Calculated properties

Q: What does PBEsol give for Cd₂Zn₄S₅Se in #160?
A: The GH is 25.74 GPa, the Young's modulus (Voigt–Reuss–Hill average) is 68.64 GPa, the elastic stiffness coefficient c11 is 103.1 GPa, the elastic stiffness coefficient c12 is 51.84 GPa and the elastic stiffness coefficient c13 is 45.51 GPa.